Calculated properties

MgCu2SiTe4 [I-42m] / r2SCAN+rVV10 / effective hole mass parallel to the ab plane 0.55 mₑ / m_h* (∥ c) 0.49 mₑ
Cu2Na2Se3 [C2/m] / r2SCAN meta-GGA / N_3d(E_F) of Cu in states/(eV·Cu atom) 0.63 / N_4p(E_F) of Se in states/(eV·Se atom) 0.78
Ho8CoGa3 [P63mc] / r2SCAN meta-GGA / shear modulus G 33.1 GPa / E 84.3 GPa / Poisson ratio 0.27 / mass density 9.06 g/cm3 / bulk modulus −V(∂P/∂V) 61.0 GPa / elastic anisotropy (universal index) 0.53
ZrHfCaBaO6 [F-43m] / r2SCAN meta-GGA / energy above the ground-state hull 102 meV/atom / cohesive energy per atom 6.84 eV/atom / mass density 6.33 g/cm3 / heat of formation with spin-orbit effects included -3.522 eV/atom